Calculated properties

- sinoite (disilicon dinitride oxide), F_O-Al_Si associate, lowest-energy structure taken separately for each charge: DFT-r2SCAN (remark: the pair may not be bound; not checked against measurements) lowest principal value of the elastic dipole (positive if it expands the crystal) (charge -2, Fermi level at the valence band top) 1.5 eV, middle principal value of the elastic dipole (positive if it expands the crystal) (charge -2, Fermi level at the valence band top) 10.3 eV, highest principal value of the elastic dipole (positive if it expands the crystal) (charge -2, Fermi level at the valence band top) 11.4 eV
- m-zirconium dioxide, Va_O-La_Zr associate, charge -2, spin 1/2, on the O site with 3 Zr at a mean 2.09 Å, about C1 symmetry, nucleus: O with 3 Zr at 2.06 to 2.14 Å, 3.72 Å from the atom with the most spin: r2SCAN on HSE06 geometries (remark: in a test radical the isotropic part was over 25% off the all-electron value) isotropic ¹⁷O hyperfine coupling a -17.5 MHz, axial ¹⁷O hyperfine coupling b (A∥ = a + 2b) -3.20 MHz